- BeCdSe2 (Pmn21), (100) surface, 7.8 Å film: r²SCAN+SOC conduction band minimum below the vacuum level 3.54 eV
- CdZn4SeTe4 (#44), (100) facet, 4.3 Å film: BEEF-vdW conduction band minimum below the vacuum level 3.51 eV
- In4GaAs5 (R3m), (11-20) surface, 6.4 Å film: LAK conduction band minimum below the vacuum level 4.37 eV
- La2CoAlO6 (R-3), (11-20) surface, 8.0 Å film: DFT (PBEsol) conduction band minimum below the vacuum level 4.72 eV
- Ga2BN2P (#44), (100) facet, 8.0 Å film: PBEsol+D3(BJ) conduction band minimum below the vacuum level 3.93 eV
- Ge2STe (#11), (110) facet, 13.1 Å film: HSE06 hybrid DFT conduction band minimum below the vacuum level 3.96 eV
- WMoSeTe3, nanosheet: DFT (PBEsol) (remark: doubtful) conduction band minimum below the vacuum level 3.88 eV
- In8TeS2Se5 (Pm), sheet, 1 layer: rVV10 (remark: doubtful) conduction band minimum below the vacuum level 4.68 eV
- MgZn4S3Te2 (R3m), (11-20) surface, 4.0 Å film: DFT-LDA conduction band minimum below the vacuum level 3.08 eV
- ZrTiS2Se2 (#10), nanosheet, 2 layers: HSE06+D3(BJ) (remark: doubtful: this k-mesh is coarse for a metal) conduction band minimum below the vacuum level 5.49 eV
- Ba2AuSb, (110) film, about 12 Å thick (on the ordered crystal's own axes): PBEsol+D3 conduction band minimum below the vacuum level 2.65 eV
- ScNbPt2Sn2 (#31), (100) facet, 4.4 Å film: HSEsol conduction band minimum below the vacuum level 4.04 eV